r2SCAN+rVV10 gives initially bare α-MoO3(010), after replacing 3.1 O per nm² by S (lateral cell area of 1.29 nm²) (remark: from a provisional projection; the slab may be too thin) a mean ICOHP per S–Mo bond, added S with 1 Mo neighbours of -7.85 eV and an ICOBI-derived mean bond order of S–Mo bonds formed by added S having 1 Mo in the first coordination shell of 2.00.